Computed values

Compound; Space group; Functional; Bandgap difference (lowest direct − fundamental, DD-r2SCANH) [eV]
Na2Ti3O7; P21/m; DD-r2SCANH; 0.02
MoNbInO7; P2_1/m; DD-r2SCANH with spin-orbit coupling; 0.00
LiTaTeO6; P42nm; DD-r2SCANH with spin-orbit coupling; 0.21
La2Mo3O12; C2/c; DD-r2SCANH with spin-orbit coupling; 0.00
Cs5AsS4F2; Amm2; DD-r2SCANH with spin-orbit coupling; 0.00
Mg2ZnO3; P4/mmm; DD-r2SCANH with spin-orbit coupling; 1.11
CdAs2; I4122; DD-r2SCANH with spin-orbit coupling; 0.53
CaK2Br4; Pbam; DD-r2SCANH with spin-orbit coupling; 0.00
BiOSe; I4/mmm; DD-r2SCANH with spin-orbit coupling; 0.08
AlBeCuO3; R-3m; DD-r2SCANH with spin-orbit coupling; 0.00
VRhO4; Cmcm; DD-r2SCANH with spin-orbit coupling; 0.22
MgZnGe2AsP3; P1; DD-r2SCANH with spin-orbit coupling; 0.19